intermetallic Gd₂Au₂In (P4/mbm, tetragonal) by GGA-PBEsol → cell volume per atom 23.3 A^3/atom
intermetallic NiAgIn₂ (P2₁/m, monoclinic) by GGA-PBEsol → ρ 9.200 g/cm³, average nearest-neighbor distance 2.656 Å, cell length a 5.530 Å, b lattice parameter 4.269 Å, c 6.603 Å, ∠(a, c) of the conventional cell 113.4 degrees
Ce₂N₂Cl₅ (Cmmm, orthorhombic) by r²SCAN → distance from cerium to the furthest atom in its first coordination sphere 2.034 Å
Ru2CoAl4 (R-3m) by LAK → cell volume per atom 14.5 A^3/atom
strontium iron aluminum selenide SrFeAlSe₄ (P4/nbm, tetragonal), under 1 GPa pressure by GGA-PBEsol → electronic DOS in a window of about ±0.4 eV centered on the Fermi energy 0.440 states/eV per atom, electron spin polarization in an energy window around E_F -11.07 %, maximum spin magnetic moment on a single atom 3.417 μB, magnetocrystalline anisotropy energy E_MCA (positive favors an easy axis) -0.171 meV atom⁻¹, magnetocrystalline anisotropy energy density (positive for an easy axis) -1.104 MJ/m³, orbital magnetic moment of the most magnetic element 0.068 μB
intermetallic MgYCu₂ (P6₃/mmc, hexagonal), under 10 GPa pressure by HSE → electronic DOS in a window of about ±0.2 eV centered on the Fermi energy 0.539 states/eV per atom
TaWSSe3 (P-3m1), at 8 GPa by BEEF-vdW → cell volume per atom 19.0 A^3/atom
lead tin zinc telluride Pb₂SnZnTe₄ (P4/mmm, tetragonal), under 8 GPa pressure by mBEEF → electronic DOS in a window of about ±0.2 eV centered on the Fermi energy 0.194 states/eV per atom